{"compound": "Rh3LaB2", "space_group": "C2/m", "system": "(10-1) slab", "method": "r²SCAN", "workfunction [eV]": 3.76}
{"compound": "Ce3B2C3", "space_group": "Cmmm", "system": "(111) slab", "method": "r2SCAN+rVV10", "workfunction [eV]": 2.74}
{"compound": "WKO3", "space_group": "Pm-3m", "system": "(110) slab", "method": "r²SCAN", "workfunction [eV]": 3.56}
{"compound": "Mo3BaP3", "space_group": "P6_3/m", "system": "(11-20) slab", "method": "PBE", "workfunction [eV]": 4.25}
{"compound": "SrAu2Si2", "space_group": "I4/mmm", "system": "(112) surface", "method": "PBE", "workfunction [eV]": 4.01}
{"compound": "Ac2OsGa", "space_group": "Pmmn", "system": "(001) surface", "method": "r2SCAN+rVV10", "workfunction [eV]": 2.39}
{"compound": "FeWP", "space_group": "Pnma", "system": "(012) slab", "method": "r²SCAN", "workfunction [eV]": 4.40}
{"compound": "BeIr2", "space_group": "I4/mmm", "system": "(101) slab", "method": "PBE", "workfunction [eV]": 4.82}
{"compound": "Ir2B2O", "space_group": "I4/mmm", "system": "(112) surface", "method": "PBE", "workfunction [eV]": 4.71}
{"compound": "Pb5Rh3Rb2", "space_group": "R-3m", "system": "(0001) slab", "method": "PBE", "workfunction [eV]": 1.49}
{"compound": "Pt3Er5", "space_group": "P6_3/mcm", "system": "(0001) slab", "method": "r²SCAN", "workfunction [eV]": 2.93}
{"compound": "SnLuBaSe", "space_group": "Cmcm", "system": "(010) slab", "method": "r²SCAN", "workfunction [eV]": 1.38}
{"compound": "L10 AuCu", "space_group": "P4/mmm", "system": "(110) slab", "method": "PBE", "workfunction [eV]": 4.88}
{"compound": "Pt5Pd2Ba13", "space_group": "C2/m", "system": "(100) slab", "method": "r2SCAN+rVV10", "workfunction [eV]": 2.47}
{"compound": "AgY2", "space_group": "Pnma", "system": "(010) slab", "method": "r²SCAN", "workfunction [eV]": 3.28}
{"compound": "PdMg2Sr", "space_group": "Cmcm", "system": "(041) slab", "method": "r2SCAN+rVV10", "workfunction [eV]": 3.07}